According to WC, LiMnF3 (P6322) (remark: not the ground state; doubtful: it includes the strain energy of another functional's geometry) has an energy relative to the Pccn structure of -3.58 meV/atom.
At the BKS (force field) level, low quartz (silicon dioxide) shows an energy relative to the Pccn structure of -28.95 meV/atom.